DFT results

rutile SnO2 (P42/mnm), Tc on Sn's site, in its lowest form at each charge
functional: HSE06
remark: not checked against measurements
(0/+1) CTL above the VBM: 1.53 eV
pressure derivative of the (+1/0) level position above the valence-band maximum: 13 meV/GPa
pressure coefficient of EC − ε(+1/0): 42 meV/GPa

F_Se defect in freestanding single-layer 2H-WSe₂ at +2% biaxial strain
functional: dielectric-dependent range-separated hybrid r2SCAN
remark: such values missed their lab check
(0/+1) CTL above the VBM: 1.08 eV
(0/+1) CTL below the CBM: 1.21 eV
(+1/0) charge transition level relative to the vacuum level: -4.77 eV

Ta on Hf's site in free-standing monolayer 1T-HfS2
functional: rev-vdW-DF2
remark: depends on the cell's size; such values missed their lab check
(-1/0) CTL above the VBM: 1.29 eV
(-1/0) CTL below the CBM: -0.07 eV
(0/-1) charge transition level relative to the vacuum level: -5.23 eV

monoclinic HfO₂, hydrogen interstitial defect complexed with niobium incorporated on the hafnium sublattice, N↑ − N↓ equivalent to 1 μB at q = +1 and 0 μB at q = 0, higher-lying local minimum at q = +1
functional: HISS
remark: this method missed its lab check
(0/+1) CTL above the VBM: 4.35 eV
(0/+1) CTL below the CBM: 2.23 eV